Lu₂(CN₂)₃ (R32) by DFT-r2SCAN -> strongest infrared line 2090 cm-1, strongest infrared line's intensity 12973 km/mol, total infrared intensity 18528 km/mol, highest polar longitudinal frequency 2267 cm-1
BaYF₅ (C2/c), hole transport by r²SCAN + spin-orbit coupling (remark: The holes are so heavy that they may hop rather than move in bands, which the calculation assumes) -> highest power factor over relaxation time (300 K) 7.5 ×10¹⁰ W/(m K² s), highest power factor over relaxation time (600 K) 9.9 ×10¹⁰ W/(m K² s), highest power factor over relaxation time (900 K) 9.8 ×10¹⁰ W/(m K² s)
YZnSn (P63/mmc) by DFT-r2SCAN -> plasma energy 2.2 eV, root mean square Fermi speed 0.53 ×10⁶ m/s, coupling weighted logarithmic mean phonon energy 14 meV, coupling weighted root mean square phonon energy 16 meV, lambda times mean square phonon energy 37 meV², phonon energy below which half of lambda lies 16 meV
Cs₄Pa₃US₁₂ (Im3̄m), 600 K by r²SCAN+rVV10 -> frequency below which heat is carried in 100 nm grains (50%) 68 cm-1, frequency below which heat is carried in 100 nm grains (90%) 129 cm-1
InRhO₃ perovskite, n-type conduction by HSE06 + spin-orbit coupling -> Seebeck coefficient at 300 K (doping 1e+18 per cm³) -366 μV/K, Seebeck coefficient at 300 K (doping 1e+19 per cm³) -183 μV/K, Seebeck coefficient at 300 K (doping 1e+20 per cm³) -62 μV/K, Seebeck coefficient at 300 K (doping 1e+21 per cm³) -65 μV/K
AgBi₂InS₅ (Cmc2₁), n-type conduction by r²SCAN + spin-orbit coupling (remark: The undoped crystal's own electrons and holes change the coefficient by 10 μV/K or more up to 10¹⁸ per cm³ at 900 K, and the second set's often at heavier doping and lower temperature too. Those values hang on the gap, and on giving electrons and holes the same relaxation time. r2SCAN usually makes a gap too narrow. HSE06 gives these bands a gap of 1.51 eV) -> highest power factor over relaxation time (with a coefficient of at least 100 microvolt per K, 300 K) 4.6 ×10¹⁰ W/(m K² s)
Cr₅B₃ (I4/mcm), 600 K by DFT-r2SCAN (remark: metallic, and in good metals electrons carry most of the heat; the lattice part leaves out scattering by electrons, so may be too high) -> lattice thermal conductivity (a) 26 W/(m K), lattice thermal conductivity (b) 26 W/(m K), lattice thermal conductivity (c) 20 W/(m K)
Sr₂Al₂GeO₇ (P2₁), 300 K by DFT-r2SCAN -> frequency below which heat is carried in 100 nm grains (50%) 63 cm-1, frequency below which heat is carried in 100 nm grains (90%) 311 cm-1
CuScHfS₄ (Imma), n-type conduction by r²SCAN + spin-orbit coupling (remark: The undoped crystal's own electrons and holes change the coefficient by 10 μV/K or more up to 10¹⁸ per cm³ at 300 K, up to 10¹⁹ at 600 K and up to 10¹⁹ at 900 K, and the second set's often at heavier doping and lower temperature too. Those values hang on the gap, and on giving electrons and holes the same relaxation time. r2SCAN usually makes a gap too narrow. HSE06 gives these bands a gap of 0.89 eV) -> Seebeck coefficient at 600 K (doping 1e+18 per cm³) -78 μV/K, Seebeck coefficient at 600 K (doping 1e+19 per cm³) -165 μV/K, Seebeck coefficient at 600 K (doping 1e+20 per cm³) -88 μV/K
MnFeF5·2H2O (Imma) by r²SCAN+U (remark: without LO-TO splitting) -> highest zone-center phonon frequency 3642 cm⁻¹
Ca₄CeN₄ (C2/m), 300 K by DFT-r2SCAN -> lattice thermal conductivity within one 100 nm grain (a) 2.5 W/(m K), lattice thermal conductivity within one 100 nm grain (b) 4.5 W/(m K), lattice thermal conductivity within one 100 nm grain (c) 2.2 W/(m K)
Ba₂CaAl₂P₄ (C2/m) by r²SCAN+rVV10 -> calculated least direct gap 0.73 eV
SrMgCoF₆ (P3̄1c) by r²SCAN+U and HSE06 -> static dielectric constant 6
Hf3ZrS8 (R-3m), holes by r²SCAN + spin-orbit coupling (remark: The undoped crystal's own electrons and holes change the coefficient by 10 μV/K or more up to 10¹⁸ per cm³ at 900 K, and the second set's often at heavier doping and lower temperature too. Those values hang on the gap, and on giving electrons and holes the same relaxation time. r2SCAN usually makes a gap too narrow. HSE06 gives these bands a gap of 1.69 eV) -> Seebeck coefficient at 900 K (doping 1e+18 per cm³) 671 μV/K, Seebeck coefficient at 900 K (doping 1e+19 per cm³) 529 μV/K, Seebeck coefficient at 900 K (doping 1e+20 per cm³) 332 μV/K, Seebeck coefficient at 900 K (doping 1e+21 per cm³) 146 μV/K
alpha-quartz SiO₂, hole transport by PBEsol on HSE06 bands + spin-orbit coupling (remark: At their thermal speed the carriers would travel less than 0.5 nm between collisions, so transport in bands, which the calculation assumes, doesn't hold) -> drift mobility at 300 K (a) 0.86 cm²/(V s), drift mobility at 300 K (c) 3.7 cm²/(V s)
Ca₃RuO₆ (R3̄) by DFT-r2SCAN (remark: without LO-TO splitting) -> highest zone-center phonon frequency 710 cm⁻¹